With BLYP, we obtain for a Cs2LiCrBr6(11-20) slab (P-3m1, no. 164) (11.2 Å slab) an electron affinity of 4.20 eV.
With hybrid DFT (HSE06), we obtain for the (111) facet of ceria (CeO2) (9.3 Å slab) an electron affinity of 3.64 eV. Experiment gives CeO2 (Fm-3m) an electron affinity of 4 eV (from conduction band minimum versus vacuum).
With r²SCAN+D3(BJ)-ATM, we obtain for a Sr2ZrSnO6(010) slab (P21/c, no. 14) (8.7 Å slab) an electron affinity of 3.07 eV.
With DFT-PBEsol, we obtain for the (010) surface of UAg2Tl2Se4 (C2/m) (8.3 Å film) an electron affinity of 4.15 eV.